Calculated properties

formula	space group	functional	result
Mn-Pd compound MnPd4	I4/m, No. 87	r2SCAN, quasi-harmonic to first order	mean linear thermal expansion coefficient at room temperature from r2SCAN 12.78 ×10⁻⁶ K⁻¹; mean αL (r²SCAN, 300–1000 K) 13.2 ×10⁻⁶ K⁻¹; thermodynamic Gruneisen parameter γth at room temperature from the r2SCAN meta-GGA 2.28; r2SCAN thermal pressure coefficient at room temperature 6.20 MPa/K
LiAl(CN2)2	Pbcn	HSE06 hybrid DFT	calculated bandgap energy 4.83 eV